Computed values

Compound; Space group; experiment; Method; Result
TiMo2Si3Ge3; C2; -; r2SCAN; "density 6.956 g/cm³; mean distance to the nearest neighbour 2.564 Å; lattice constant a 4.786 Å; lattice constant b 8.237 Å; lattice constant c 6.563 Å; β of the conventional cell 90.11 °"
monoclinic Sn₂Ge₆S₄TeSe₃; Cm; -; PBEsol; "density 5.468 g/cm³; mean distance to the nearest neighbour 2.661 Å; lattice constant a 26.58 Å; lattice constant b 3.932 Å; lattice constant c 6.800 Å; β of the conventional cell 94.99 °"
orthorhombic Sc₂IrRu₃As₄; C222; -; r2SCAN; "density 8.776 g/cm³; mean distance to the nearest neighbour 2.542 Å; lattice constant a 5.804 Å; lattice constant b 9.936 Å; lattice constant c 5.808 Å; mean distance from Ru to its 4 nearest neighbours 2.402 Å"
Zr2Co; I4/mcm; a = 6.366, c = 5.477 Å (tetragonal, X-ray diffraction); r2SCAN; "density 7.273 g/cm³; mean distance to the nearest neighbour 2.708 Å; lattice constant a 6.295 Å; lattice constant c 5.563 Å; mean distance from Zr to its 15 nearest neighbours 3.164 Å"
monoclinic Ca₃Mg₂NbO₆; C2; -; r2SCAN; "density 4.167 g/cm³; mean distance to the nearest neighbour 2.146 Å; lattice constant a 5.558 Å; lattice constant b 9.889 Å; lattice constant c 5.466 Å; β of the conventional cell 108.4 °"
orthorhombic Mn₂Al₅Ga; Pnnm; -; PBEsol; "density 4.112 g/cm³; mean distance to the nearest neighbour 2.399 Å; lattice constant a 6.125 Å; lattice constant b 6.199 Å; lattice constant c 6.690 Å; mean distance from Ga to its 2 nearest neighbours 2.376 Å"
orthorhombic Na₃BaSr₂AsSb₂; Amm2; -; HSE06; "density 4.089 g/cm³; mean distance to the nearest neighbour 3.179 Å; lattice constant a 4.846 Å; lattice constant b 14.38 Å; lattice constant c 8.158 Å; mean distance from Ba to its 11 nearest neighbours 3.665 Å"
Y3Sc3AsS5; Cm; -; r2SCAN; "density 4.407 g/cm³; mean distance to the nearest neighbour 2.660 Å; lattice constant a 6.642 Å; lattice constant b 11.53 Å; lattice constant c 6.640 Å; β of the conventional cell 109.3 °"
Sc7Ga5Ge6O30; P1; -; r2SCAN; "density 4.551 g/cm³; mean distance to the nearest neighbour 1.844 Å; lattice constant a 7.413 Å; lattice constant b 7.428 Å; lattice constant c 10.49 Å; mean distance from Sc to its 6 nearest neighbours 2.101 Å"
monoclinic Zr₄AsSeS₄; Cm; -; r2SCAN; "density 4.903 g/cm³; mean distance to the nearest neighbour 2.584 Å; lattice constant a 16.10 Å; lattice constant b 3.724 Å; lattice constant c 7.489 Å; β of the conventional cell 102.5 °"
triclinic Sr₅Ca₃Ni₄; P1; -; r2SCAN; "density 3.239 g/cm³; mean distance to the nearest neighbour 2.743 Å; lattice constant a 7.625 Å; lattice constant b 7.627 Å; lattice constant c 8.121 Å; mean distance from Ca to its 3 nearest neighbours 2.944 Å"
monoclinic CoRhNi₂Cu₃; P2₁/m; -; PBEsol; "density 9.829 g/cm³; mean distance to the nearest neighbour 2.481 Å; lattice constant a 4.342 Å; lattice constant b 2.537 Å; lattice constant c 14.50 Å; β of the conventional cell 96.23 °"